DFT results

Formula & Space group & Case & Method & Remark & Result \\
\hline
the Σ51 (117)[1-10] symmetric tilt grain boundary in fcc Al & - & - & GGA-PBEsol & not checked against measurements; the cut leaves faces that lie above the crystal's plain ones & work of separation (W_sep) 1.85 J/m^2 \\
NH₂/NH-terminated amorphous Si₃N₄ (4.3 NH₂/nm², 4.3 NH/nm²) & - & reaction [C6H5S]* + HfCp(NMe2)3 → NMe2* + [C6H5S]Hf(C5H5)(NMe2)2 (HfCp(NMe2)3 = (cyclopentadienyl)tris(dimethylamido)hafnium) at a full inhibitor layer of benzenethiol (bound by PhSH + NH2* → C6H5S* + NH3; 3.4 per nm²), less one molecule per cell,, supercell area of 1.16 nm² & rev-vdW-DF2//r2SCAN+rVV10 & not checked against measurements; from a constrained structure, not a true saddle; its edge-sharing tetrahedra may be unusually reactive; one patch of a glass that a learned potential made; the slab has a lower form & ΔETS (vs. separated reactants) 3.33 eV; energy barrier with respect to the adsorbed state 4.11 eV \\
amorphous phase of In-Ga-Zn-O with 1:1:2 cation stoichiometry & - & O atom (bonded to 2 In and 2 Zn at 1.95 to 2.37 Å), pristine, quenched model 4 & r2SCAN with semicore states & such values missed their lab check; a learned potential made the glass; the sign means little, as η is near 1 & electric quadrupole coupling constant C_Q of the O-17 nucleus -1.92 MHz \\
Ge–Ge bond oxidation in GeH₂(OH)-GeH₃ (a germanium cluster model) by H₂O₂ in aqueous solution & - & 1 M etchant, +3 explicit H2O, multi-step oxidation & PBE0-D3(BJ)/SMD//B3LYP-D4 & this method missed its lab check; the change with temperature is unreliable; ωB97M-V's barriers for Ge and SiGe are far above those from measured etch rates & log₁₀(k_TST/s⁻¹) per bond (80 °C, [etchant] = 1 M) -8.9 \\
Ru(0001) under a methylated silica monolayer that faces it with 4 metal-bound oxygens per Si8O12 cell & - & representing a low-k dielectric & rev-vdW-DF2 & not checked against measurements; an idealized interface & energy gained as the hydroxylated monolayer bonds to the metal and releases H2 (positive if favorable) 0.465 J/m² \\
a-In-Ga-O (cation ratio In:Ga = 1:5) & - & Ga atom (neighbours O at 1.84, 1.88, 1.89, 2.00 and 2.24 Å; nearest metal Ga at 2.92 Å; 2.05 Å from the defect) at an O vacancy (charge +1; the missing O was bonded to 2 In and 2 Ga; nearest metals Ga at 2.1 Å, In at 2.2 Å, In at 2.2 Å, Ga at 2.6 Å and Ga at 3.1 Å) & HSE06 on r2SCAN geometries & not checked against measurements; a learned potential made the glass; this method's Ga and In couplings were 30 to 70% too small in two measured radicals; the isotropic part lacks core polarization; this form is never the stable one in HSE06 & A_iso(⁶⁹Ga) 95.0 MHz; principal ⁶⁹Ga hyperfine coupling constant of smallest magnitude 87.0 MHz; intermediate-magnitude ⁶⁹Ga A-tensor principal component 89.0 MHz; ⁶⁹Ga hyperfine principal value (largest in magnitude) 109 MHz \\
N dopant at the O site of amorphous In-Zn-O with cation ratio In:Zn = 5:1 & - & O site, original bond lengths 1.90 Å (Zn), 2.09 Å (In), 2.22 Å (In) & r²SCAN & a learned potential made the glass; not checked against measurements, and a related check on crystals missed; one site in one model; in a larger cell the conduction band may take its electrons & ε(+1/-1) − Ev 1.48 eV \\
wurtzite AlN with Ca on 25% of the cation sites and Ta on 12.5% of the cation sites & - & stress-free, one quasi-random Al30Ca12Ta6N48 cell & r2SCAN+rVV10 & - & mean Born effective charge of nitrogen at right angles to the c axis -2.70 e; mean Born effective charge of nitrogen parallel to the c axis -2.81 e \\
Pt5SiSb & P4/mmm & r2SCAN structure & r2SCAN + Boltzmann transport with a constant mean free path & this method missed its lab check & ordinary RH (B ∥ a, B → 0, 295 K) -4.39 ×10⁻¹⁰ m³/C; ordinary Hall resistivity per unit field ρH/B at 295 K for weak B along c (negative for electron-like conduction) 1.70 ×10⁻¹⁰ m³/C; 295 K ordinary Hall coeff. (low field, avg. over directions, − for electrons, + for holes) -2.36 ×10⁻¹⁰ m³/C \\
bare TiN(100) surface & - & Si atom (in C3H9Si; bonded to 3 C, and to N of the surface) of the adsorbed product of the step SiMe3(NMe2) → SiMe3* + NMe2*, areal coverage of 0.86 per square nanometer & r2SCAN on r2SCAN+rVV10 geometries & the product may have lower forms & Si Bader charge (ground state) 2.83 e \\
Na adatom on free-standing tetravacancy graphene (missing one C and its 3 nearest neighbours) & - & at the saddle point for penetration through the sheet & r2SCAN+rVV10 & - & normal distance to the central plane of the 2D layer 0.00 Å; Bader charge on the Na atom 0.87 e; Hirshfeld magnetic moment of Na 0.00 μB; net spin moment 0 μB; minimum Na–C separation 2.31 Å; E_def of the sheet 0.17 eV \\
ruthenium monosilicide (RuSi) & Pm3̄m & antisite mixing between the sublattices, LRO parameter 0.75, ordered = 1, random = 0, no phonons, orientation-averaged & r2SCAN + Kubo-Greenwood on PBEsol geometries & not checked against measurements; the true value may be far higher, owing to localization; the lattice partly rebuilt itself on relaxing; a cell changed shape, which a film might not allow; not fully relaxed & ρ0 304 uOhm cm \\
bare Cu(111) & - & reaction SiH3(NiPr2) → SiH2(NiPr2)* + H* (SiH3(NiPr2) = (diisopropylamino)silane) at a full inhibitor layer of aniline (bound by aniline → C6H6N* + ½ H2; 5.4 per nm²), less one molecule per cell,, 1.48 nm² cell & r2SCAN+rVV10 & not checked against measurements & reaction energy with the products still adsorbed, referenced to the separated reactants 1.40 eV \\
outward hopping of O at the Al termination of Al₃Ta(110) & - & O_sub → O_ads at 1.4 atoms nm⁻², minimum-energy sites, subsurface site taken within the first 2.15 Å & RPBE + harmonic transition-state theory on rescaled rev-vdW-DF2 geometries and vibrations & not checked against measurements & log10 k (k in s⁻¹) at 200 °C 6.5; log10 k (k in s⁻¹) at 300 °C 7.6; log10 k (k in s⁻¹) at 400 °C 8.4 \\
CuAu-ordered Ga₀.₅Al₀.₅As & - & point defect Sb_Al, ordered alloy & r2SCAN with HSE06 band edges & - & upper limit of the stable charge-state range 2 e; lowest value of q among the stable charge states 0.00 e \\
bare Ir(111) & - & N atom (in NH2; bonded to 2 H, and to 2 Ir of the surface) of the adsorbed product of the step NH3 → NH2* + H* (NH3 dissociates at a bond to H), coverage 0.98 per nm² & RPBE ΔSCF on r2SCAN+rVV10 geometries & not checked against measurements; the product may have lower forms & ΔEB(N 1s) relative to N bound to 3 H in NH₃(g), with the adsorbate-free work function φ added to the Fermi-referenced EB -1.70 eV \\